Calculated properties

Compound; Space group; Case; Theory; Remark; Result
the aqueous cleavage of the Si-N bond of Si(CH3)(OH)2-NHSiH3 (a cluster model of SiCN) by HF with HCl; -; 3 further explicit waters, etchant at 1 mol/L, its parts already together, associative path; ωB97M-V/C-PCM//B3LYP-D4; "this method missed its lab check; the change with temperature is unreliable; ωB97M-V's Si-N barriers are far below those from measured etch rates"; log10 of the Eyring rate per bond in s⁻¹ (80 °C, 1 mol/L of preassociated etchant) 8.4
MoSSe/MoSSe bilayer whose lower layer has its Se side up and upper layer its Se side down (S-Mo-Se then Se-Mo-S from the bottom), stacked midway between AbA BcB and AbA CaC; -; at 1 GPa vertical pressure, sites listed from the bottom up, capitals for anions; rev-vdW-DF2; "not checked against measurements; sensitive to the choice of valence shells"; "energy (enthalpy) relative to AbA BcB stacking 21.45 meV per unit cell; interlayer spacing between the facing atomic planes 3.200 Å"
amorphous oxide of In and Ga in the atomic ratio 1:1; -; "O atom (bonded to 2 In and 1 Ga; 2.97 Å from the defect) (the higher in shift of 2 such) at an O vacancy (charge +2; the missing O was bonded to 1 In and 2 Ga; nearest metals Ga at 1.7 Å, Ga at 1.8 Å, In at 2.1 Å, Ga at 2.9 Å and Ga at 3.2 Å)"; r²SCAN; "not checked against measurements; a learned potential made the glass; includes a lasting rearrangement of the glass; without the cell's charged background, about 0.2 eV higher per unit of positive charge; with the core hole its sign may differ"; "initial-state O 1s binding-energy shift (relative to its element's mean in the defect-free film) 0.08 eV; initial-state O 1s binding-energy shift (relative to the same atom without the defect) -0.01 eV"
α-GaN; -; V(N)-B(Ga), charge +3, Cs symmetry, atom: the defect's B, with 3 N as neighbours; r²SCAN; -; "single-atom (Einstein) wavenumber (stiffest axis, with all other atoms held) 822 cm-1; single-atom (Einstein) wavenumber (middle axis, with all other atoms held) 801 cm-1; single-atom (Einstein) wavenumber (softest axis, with all other atoms held) 667 cm-1"
(0001) surface of AlN with an F : top-Al ratio of 3 : 4; -; reaction Al(OCH3)2* + F* + CH3OH(g) → Al(OCH3)3* + HF(g) at a top Al atom (originally bonded to 3 N and 3 F), A = 1.33 nm² per surface cell; r2SCAN+rVV10; "not checked against measurements; a state may be metastable; the polar slab has an unscreened field"; reaction energy of the ligand's uptake 0.10 eV
the gas-phase insertion AlH(CH3)2 + GeH2 → Al(GeH3)(CH3)2; -; -; ωB97X-D3(BJ); -; "Hirshfeld charge on the Al in the product 0.51 e; Hirshfeld charge on the Ge in the product 0.06 e"
reaction IrF6* → IrF5* + F* on Si-terminated IrSi(011) (axes b < a < c) precovered with 3.8 N(CH3)2 per nm²; -; lateral cell area: 1.57 nm²; harmonic transition-state theory on r2SCAN+rVV10//rev-vdW-DF2; "the same calculation in rev-vdW-DF2 missed its lab check on clean surfaces' barriers; the layer rearranges into a higher form than its reference, and a lower one may exist; may be too fast, as any rise to the separated fragments isn't counted"; "log10 of the forward rate constant in s⁻¹ (200 °C) 8.0; log10 of the forward rate constant in s⁻¹ (300 °C) 8.8; log10 of the forward rate constant in s⁻¹ (400 °C) 9.3"
InGaZnO4; P2/m, No. 10; V(In)-N(O), Ga and Zn ordered in rows, charge -1, spin 1/2, on the In site with 6 O at a mean 2.19 Å and the O site with 1 Ga and 3 In at a mean 2.15 Å, about C1 symmetry, nucleus: Zn with 4 O at 1.93 to 2.10 Å, 2.92 Å from the atom with the most spin; PBEsol on HSE06 geometries; "this charge is never the stable one; the isotropic part lacks core polarization"; "isotropic ⁶⁷Zn hyperfine coupling a -1.35 MHz; axial ⁶⁷Zn hyperfine coupling b (A∥ = a + 2b) 0.46 MHz"
Si(100)-(2×1) with every dimer capped by one OH and one H, the OH groups aligned on one side of the row; -; "F atom (in a molecule with no bond to the surface; bonded to Cl; accepting an H bond from O; one of 2 alike) of intact adsorbed ClF3, θ = 0.85 nm⁻²"; HSE06 ΔSCF on r2SCAN+rVV10 geometries; "not checked against measurements; the surface is metastable, as it has a lower form; at best metastable, as a reacted form is lower; less sure, as electrons probably drifted into a level that the hole pulls down"; core-level F 1s binding-energy shift (relative to F bonded to Cl in gaseous ClF3, F-Cl 1.71 Å) -3.54 eV
HfSiO4; I41/amd; Si on Hf's site next to Ti on Hf's site, charge +1, spin 1/2, about C1 symmetry, nucleus: O with 2 Si at 1.65 to 1.72 Å, 2.68 Å from the atom with the most spin; HSE; -; "isotropic ¹⁷O hyperfine coupling a -6.26 MHz; axial ¹⁷O hyperfine coupling b (A∥ = a + 2b) -7.52 MHz; quadrupole coupling eQVzz/h of ¹⁷O -7.06 MHz; field-gradient asymmetry η 0.42; net spin on the atom (in its Voronoi cell) 0.040 electrons; net s spin on the atom (in its PAW sphere) 0.001 electrons"
normal Si-Si bond with an extra F atom near the interface of SiO2 on the (001) face of Si0.75Ge0.25 strained to Si; -; 1.6 Å deep in Si0.75Ge0.25, measured from interface 1; r²SCAN; "one site in one model; shallow levels aren't counted; its depth differs with its charge"; "stable charge with the Fermi level at the VBM of Si0.75Ge0.25 1 e; stable charge with the Fermi level at the CBM of Si0.75Ge0.25 -1 e"
gaseous S(OH)(OtBu); -; name: (tert-butoxo)(hydroxo)sulfur; G0W0@ωB97X-D3(BJ)//ωB97X-D3(BJ); -; "binding energy of occupied level 1 (counted from the highest, with levels of like energy grouped) 8.8 eV; binding energy of occupied level 2 (counted from the highest, with levels of like energy grouped) 10.9 eV; binding energy of occupied level 3 (counted from the highest, with levels of like energy grouped) 11.4 eV; binding energy of occupied level 4 (counted from the highest, with levels of like energy grouped) 12.6 eV; binding energy of occupied level 5 (counted from the highest, with levels of like energy grouped) 13.2 eV; binding energy of occupied level 6 (counted from the highest, with levels of like energy grouped) 13.3 eV"